CuInP2Se6 monolayer with the CuInP2S6 prototype structure, with +4% strain applied biaxially, initialized polar and then relaxed, upward dipole by GGA-PBEsol (remark: not checked against measurements) => VBM energy with the top-side vacuum level set to zero -5.592 eV, CBM vs. vacuum (top surface) -4.863 eV
hafnon (HfSiO4), hafnium-site vanadium, total magnetic moment 2 μB for q = -1 and 3 μB for q = -2 by DD-r²SCAN (remark: from an extrapolated curve; such barriers missed their lab check, and real ones can be far lower) => classical thermal barrier for electron capture from the 1D configuration-coordinate model, starting charge state -1 0.44 eV
gaseous Cr(CO)3(NCMe), name: (acetonitrile)tricarbonylchromium by ωB97M-V//ωB97X-D3(BJ) (remark: not checked against measurements; a ground state's spin is unsure) => adiabatic ionization energy (AIE) including structural rearrangement of the cation 5.52 eV
TiAlN2 [I41/amd], B bound to the Ti vacancy, 3 N adjacent to B, one Al atom relocated from its regular position to one of the Ti sites by r²SCAN (remark: not checked against measurements; the lone vacancy reconstructs, with one Al atom moved from its own site to a site of Ti) => interstitial B–vacancy binding energy without zero-point correction (positive = attractive) 4.02 eV, binding energy Eb between the vacancy and the B interstitial (zero-point vibrations included, positive if binding is favourable) 4.03 eV
Ru [Fm-3m], in tension along [221], other stresses relaxed by r²SCAN (remark: past the first instability in r2SCAN) => length of the most stretched Ru–Ru bond at 17.5% tensile strain 3.147 Å
isolated slab with 6 metal-atom layers built from bulk P21/c Hf0.5Zr0.5O2 in the (010) orientation, alternate-plane Hf/Zr ordering, N-for-O substitution at 1 × (2 for 3) per 27 Å² of each face by HSE06 on r²SCAN+rVV10 geometries (remark: not checked against measurements; the k-mesh can miss a band edge) => EA (bulk band edge, higher-vacuum-level surface) 1.47 eV
alpha-Ge, substitutional copper (Cu_Ge), at the measured lattice, charge -2, spin 1/2, about Cs symmetry, nucleus: Ge with 4 Ge at 2.45 to 2.46 Å, 4.1 Å from the atom with the most spin, mean of 2 alike by PBEsol on HSE06 geometries (remark: probably depends on the cell's size; sensitive to the k-mesh) => site spin magnetisation (Voronoi-cell integration) 0.026 electrons
underdense amorphous InGaZnO4 of density 5.24 g/cm³, Zn atom (neighbours O at 1.96, 1.98 and 2.03 Å; H at 1.65 Å; nearest metal In at 3.13 Å; 1.65 Å from the defect) at an O vacancy holding one H (charge -1; as H on metal; the missing O was bonded to 2 In and 1 Zn; nearest metals In at 1.5 Å, In at 1.8 Å, Zn at 2.1 Å, Ga at 3.3 Å and Zn at 3.5 Å) by HSE06 ΔSCF on r²SCAN geometries (remark: not checked against measurements; a learned potential made the glass; it may ionize in a larger cell; metals trap two of the electrons, and in HSE06 such forms are almost never as stable as charge +1; without the cell's charged background, about 0.2 eV higher per unit of positive charge) => XPS chemical shift ΔEb of the Zn 2p level relative to its mean in the defect-free film -0.27 eV
amorphous indium gallium oxide with an atomic In:Ga ratio of 1:2, O atom (neighbours Ga at 1.86 Å (which has 4 O), Ga at 1.89 Å (5 O), In at 2.10 Å (5 O); 2.72 Å from the defect) at an O vacancy (charge 0; the missing O was bonded to 2 Ga; nearest metals Ga at 1.6 Å, Ga at 1.7 Å, Ga at 2.6 Å, In at 3.3 Å and In at 3.5 Å), broadening of 1 eV, energy axis shifted so the ZnO peak matches experiment by LAK with a full core hole on r²SCAN geometries (remark: such values missed their lab check; a learned potential made the glass) => rising-edge energy at 0.25 Mb in the O K-edge absorption spectrum 532.41 eV, absorption-weighted mean photon energy ⟨E⟩ at the O K edge from 528 to 548 eV 538.91 eV, location of the 1st of 3 maxima in the O K-edge absorption cross-section 534.4 eV, hν at the 2nd of 3 O K-edge absorption maxima 538.8 eV, O K-edge absorption peak energy (3rd of 3 peaks) 546.4 eV
N vacancy close to the GaN(0001)/Al2SiO5 interface, 1.5 Å deep in GaN from interface 1, the Ga-polar (0001) face of GaN in contact with Al2SiO5, 4-fold Ga coordinated by TASK (remark: one site in one model; the defect moves or rebonds away from this site; the same calculation in HSE06 missed its lab check) => energy of the +1/-1 transition level relative to the valence-band edge of GaN 2.58 eV
aqueous-phase Si-N cleavage by HF + H3PO4 in Si(NH2)F2-N(SiH3)2 (SiN cluster model), microsolvated by 3 additional H2O, c(preassociated etchant) = 1 mol/L, associative path by ωB97M-V/C-PCM//B3LYP-D4 (remark: this method missed its lab check; a structure keeps a stray imaginary mode) => relative Gibbs energy of the adduct INT2 (25 °C, separated reactants as zero) -38.1 kJ mol⁻¹
single Ta-for-Si substitution in the terminating Si plane of ZrSi2(021), c < a < b setting by rev-vdW-DF2 (remark: this method missed its lab check on pure metals) => E_f(Ta_Si) with respect to solid Ta and Si 2.83 eV, segregation energy E_seg with respect to the same type of site at a depth of 5.6 Å (negative if this site is favoured) 0.88 eV
adsorbed Al(CH3)2Cl splitting into adsorbed Al(CH3)Cl and adsorbed CH3 on the Al-terminated (110) facet of Al3Ta, precovered with 8.6 CH3O nm⁻², lateral cell area: 1.4 nm² by harmonic transition-state theory on rev-vdW-DF2 (remark: this method missed its lab check on clean surfaces' barriers; an adsorbed state may be short-lived; the layer has a lower arrangement that the search missed; the surface itself rearranges; the layer rearranges into a higher form than its reference, and a lower one may exist; may be too fast, as any rise to the separated fragments isn't counted) => log10 of the forward rate constant in s⁻¹ at 200 °C -8.0, log10 of the forward rate constant in s⁻¹ at 300 °C -4.8, log10 of the forward rate constant in s⁻¹ at 400 °C -2.6
A-type La2O3, lanthanum-site vanadium, total magnetic moment 2 μB for q = 0 and 3 μB for q = -1 by r²SCAN (remark: such energies were too low in their lab check) => vertical absorption energy for exciting an electron from the defect at charge -1 to the conduction band 2.60 eV
vtms adsorbed on Al/Cu-terminated η2-CuAl(001) (axes b < c < a), vtms: vinyltrimethylsilane, SiC5H12 by optB88-vdW//rev-vdW-DF2 (remark: the same calculation in rev-vdW-DF2 missed its lab check on binding energies) => harmonic free energy of adsorption at 10 Pa and 200 °C -0.46 eV, harmonic free energy of adsorption at 10 Pa and 300 °C -0.17 eV, harmonic free energy of adsorption at 10 Pa and 400 °C 0.11 eV
amorphous SiO2 with 4.1 OH per nm², etch step (*O)SiF3 + HCl(g) + H2O(g) → *OH + H2O(g) + SiClF3(g) (HCl breaking the last Si-O back bond, with H2O as the proton's relay; once the site has reacted with 2 HF), at a site where one Si atom starts bonded to F at 1.56, F at 1.57, F at 1.57, O at 1.60 Å, 1.45 nm² cell by RPBE//r²SCAN+rVV10 (remark: r2SCAN+rVV10 missed its lab check on barriers; one patch of a glass that a learned potential made; one site of one small amorphous model; the surface is metastable, as it has a lower form) => forward activation barrier starting from the adsorbed reactant 1.01 eV, ETS − E_separated reactants 0.92 eV, ETS − E_products(ads) 0.78 eV, effective activation energy Ea,eff (largest uphill climb from any state to a later one, desorption included) 1.01 eV